We ran PBEsol on rescaled r²SCAN geometries on interstitial I in W (space group Im-3m) (most stable site, I next to 9 W, host W displaced off the lattice sites, I taken from I2 gas) (remark: not checked against measurements; the small cell strains the interstitial, raising its energy) and found that its E_sol (no ZPE) is 13.75 eV and its solution energy including r2SCAN zero-point energy is 13.79 eV.
We ran PBEsol (partly with r²SCAN force constants) + T-matrix and Boltzmann transport on Mg on Ga's site in ZnInGaO4 (space group R3m) (ordered model, charge -1, no free-carrier scattering, 1e20 defects/cm³, averaged over directions) (remark: the same calculation in r2SCAN missed its lab check on dopants that give free carriers; the defect's scattering is probably a little low; the real, disordered material conducts heat much less well) and found that its 300 K lattice thermal conductivity with phonon MFPs boundary-limited to 20 nm is 5.21 W m⁻¹ K⁻¹, its 300 K lattice thermal conductivity with phonon MFPs boundary-limited to 100 nm is 9.34 W m⁻¹ K⁻¹ and its 300 K lattice thermal conductivity with phonon MFPs boundary-limited to 1000 nm is 15.9 W m⁻¹ K⁻¹.
When an O atom (bonded to 2 In, 1 Ga and 1 Zn; 3.20 Å from the defect) at an O vacancy (charge 0; the missing O was bonded to 2 In, 1 Ga and 1 Zn; nearest metals Zn at 1.5 Å, In at 1.9 Å, Ga at 2.5 Å, In at 2.6 Å and Zn at 3.1 Å) in amorphous indium gallium zinc oxide with an atomic ratio of In:Ga:Zn = 2:1:2 is calculated with r2SCAN meta-GGA (remark: such values missed their lab check; a learned potential made the glass), the ¹⁷O QCC (C_Q) is -2.12 MHz and the asymmetry parameter of the nuclear quadrupole interaction is 0.80.
When a single Co adatom on Ta(110) with Sn in a quarter of its top layer is calculated with r²SCAN+rVV10 (remark: this method missed its lab check on metal adatoms; functionals disagree on its spin; the added element's arrangement is assumed), the energy of adsorption from the free atom (negative for stable adsorption) is -4.077 eV.
We ran PBE0-D3(BJ)//ωB97X-D3(BJ) on electron-impact cracking of HONO gas to NO₂⁺ + H + 2e⁻ (parent molecule: nitrous acid) and found that its thermochemical onset at 0 K is 12.73 eV.
We ran rev-vdW-DF2//r²SCAN+rVV10 on the reaction [C2H2N3]H* + Ru(EtCp)2 → [C2H2N3]Ru(EtCp)* + EtCpH (Ru(EtCp)2 = bis(ethylcyclopentadienyl)ruthenium) at a full inhibitor layer of 1,2,4-triazole (bound by triazole → C2H3N3*; 3.8 per nm²), less one molecule per cell, on clean Ru(0001) surface (simulation cell cross-section 1.57 nm²) (remark: not checked against measurements; the separated products may be too high) and found that its overall energy change of reaction from isolated reactants to isolated products is 0.46 eV.
When atomic Cl adsorbed on bare NiAl(110) (coverage 1.08 per nm²) is calculated with r²SCAN+rVV10, the distortion energy of the surface on adsorption is 0.15 eV, the adsorbate-surface interaction energy E_int at the adsorbed geometry is -3.56 eV, the nonlocal dispersion contribution to the adsorption energy is -0.15 eV, the change in zero-point vibrational energy on adsorption is 0.03 eV and the ω_max of the adsorbate (harmonic) is 375 cm^-1.
When the solute Cd on the (111) surface of Ni (space group Fm-3m) (unreconstructed, with the B step (close-packed, with a triangular microfacet), on the vicinal (332) surface with terraces 11.3 Å wide, one Cd per 7.3 Å of step, with Cd as an adatom on the terrace, in an hcp hollow) is calculated with r²SCAN+rVV10 on rescaled PBEsol geometries, the local magnetic moment on Cd is 0.0 μB.